Formula; Space group; Functional; Result
SrSe2; P63/mmc; r²SCAN, without spin-orbit coupling, at 300 K; "m*_DOS,e 0.70 m0; DOS effective mass md* for holes 3.39 m0"
ScSnSe₃; No. 162; r²SCAN+rVV10, without spin-orbit coupling, at 300 K; "m*_DOS,e 1.22 m0; DOS effective mass md* for holes 3.30 m0"
Ba3GeO4; Pmn21; a calculation of effective masses (r²SCAN on HSE06's structure, without spin-orbit coupling); "m*_DOS,e 2.10 m0; DOS effective mass md* for holes 1.78 m0; mean hole effective mass mh* 1.06 m0; minimum energy separation to the next conduction band for states near the CBM 0.00 eV; effective electron mass mn* in the direction of lowest mass 0.81 m0; electron effective mass in the heaviest direction 1.91 m0"
beta-TeO₂; -; a calculation of effective masses (r²SCAN on HSE06+D3's structure, without spin-orbit coupling); "m*_DOS,e 0.59 m0; DOS effective mass md* for holes 1.23 m0; mean hole effective mass mh* 1.13 m0; minimum energy separation to the next conduction band for states near the CBM 0.49 eV; effective electron mass mn* in the direction of lowest mass 0.31 m0; electron effective mass in the heaviest direction 1.02 m0"
ordered Mg₀.₂₅Zn₀.₇₅Se; No. 121; DFT (r2SCAN); "m*_DOS,e 0.15 m0; DOS effective mass md* for holes 2.37 m0; minimum energy separation to the next conduction band for states near the CBM 1.19 eV; effective electron mass mn* in the direction of lowest mass 0.16 m0; electron effective mass in the heaviest direction 0.16 m0; energy separation between the CBM and the opposite-spin conduction band edge 0.00 eV"
SrPdO₃; No. 62; r²SCAN+rVV10, without spin-orbit coupling, at 300 K; "m*_DOS,e 8.32 m0; DOS effective mass md* for holes 6.91 m0"
Cd2AuAlS4; I-42m; DFT (r2SCAN); "m*_DOS,e 0.18 m0; DOS effective mass md* for holes 7.26 m0; minimum energy separation to the next conduction band for states near the CBM 1.97 eV; effective electron mass mn* in the direction of lowest mass 0.18 m0; electron effective mass in the heaviest direction 0.19 m0; energy separation between the CBM and the opposite-spin conduction band edge 0.00 eV"
Li5SbO5; C2/m; DFT (r2SCAN); "m*_DOS,e 0.52 m0; DOS effective mass md* for holes 4.70 m0; minimum energy separation to the next conduction band for states near the CBM 2.10 eV; effective electron mass mn* in the direction of lowest mass 0.46 m0; electron effective mass in the heaviest direction 0.63 m0; energy separation between the CBM and the opposite-spin conduction band edge 0.00 eV"
NaAgAl₂O₄; No. 4; r²SCAN+rVV10; "m*_DOS,e 0.44 m0; DOS effective mass md* for holes 6.95 m0; minimum energy separation to the next conduction band for states near the CBM 3.66 eV; effective electron mass mn* in the direction of lowest mass 0.40 m0; electron effective mass in the heaviest direction 0.48 m0; energy separation between the CBM and the opposite-spin conduction band edge 0.00 eV"